Simulation summary

We ran PBEsol+SOC on Ba3MnSb2O6 (space group P-3m1) (pressure: 6 GPa) and found that its magnetic moment is 0.4 μB per atom.
We ran DFT-r2SCAN on Zr3MoSe6 (space group R-3) and found that its magnetic moment is 0.2 μB per atom.
We ran rVV10 on BiCrCl6 (space group C2) (↑↑ spin arrangement) and found that its magnetic moment is 0.4 μB per atom.
We ran DFT-r2SCAN on MnCo2Pt8 (space group C2/m) (on the lattice of MnCo2Ni8) and found that its magnetic moment is 0.7 μB per atom.
When MnZnB (space group Cmmm) is calculated with optB86b-vdW, the magnetic moment is 0.1 μB per atom.
Experimentally, Sr2FeMoO6 (I4/m) has a saturation moment per atom of 0.3 μB (double perovskite, approximate, low temperature). When Sr2FeMoO6 (space group I4/m) is calculated with DFT-r2SCAN, the magnetic moment is 0.4 μB per atom.
We ran r2SCAN+rVV10 on MoPt2Te6 (space group C2/m) and found that its magnetic moment is 0.3 μB per atom.
When MnRuNi2Al4 (space group P4/mmm) is calculated with DFT-r2SCAN, the magnetic moment is 0.3 μB per atom.
When MnNiSb2 (space group P-3m1) is calculated with DFT-HSE06 (remark: not the ground state), the magnetic moment is 1.3 μB per atom.
When CoMnVS4 (space group Cm) (120° spin-spiral state) is calculated with AM05, the magnetic moment is 0.0 μB per atom.
When Fe2N (ζ, Pbcn) is measured, the saturation moment per atom is 0.033 μB. When diiron nitride (Fe2N) (space group P-31m) is calculated with WC, the magnetic moment is 0.9 μB per atom.
When WNi7 (space group I4/mmm) (with the lattice vectors of WPd7) is calculated with vdW-DF-C09, the magnetic moment is 0.2 μB per atom.
When FeCo9Pt2 (space group P3m1) ((11-20) biaxial strain, ε = +3%) is calculated with AM05, the magnetic moment is 1.5 μB per atom.
We ran DFT-HSE06 on cobalt metagermanate (CoGeO3) (space group R32) (alternating spin-up and spin-down (10-10) planes) and found that its magnetic moment is 0.0 μB per atom.
We ran DFT-r2SCAN on Sc3CoAg2 (space group P4/mmm) and found that its magnetic moment is 0.1 μB per atom.
When MnGa2BiO8 (space group Cmmm) (with the lattice vectors of MnGa2SbO8) is calculated with DFT (LDA), the magnetic moment is 0.2 μB per atom.